{"compound": "saddle-point configuration for an inward F hop at the Rh(110) surface", "system": "1.6 F atoms per nm², between the lowest-energy surface and subsurface (depth ≤ 2.15 Å) sites", "method": "rev-vdW-DF2", "remark": "the saddle leads to a state with a displaced host atom", "largest host-lattice atomic displacement u_max [angstrom]": 2.43, "elastic strain energy stored in the host lattice [eV]": 2.79}